Calculated properties

Task: estimate the r2SCAN+rVV10 result for monoclinic Hg₂As₃Br in #15.
Answer: average Bader charge of Hg 0.27 e, average Bader charge of As 0.02 e and average Bader charge of Br -0.59 e

Task: estimate the r²SCAN result for tetragonal MgHfRhIn in #99.
Answer: average Bader charge of Mg 1.56 e, average Bader charge of Hf 1.36 e, average Bader charge of Rh -1.94 e and average Bader charge of In -0.97 e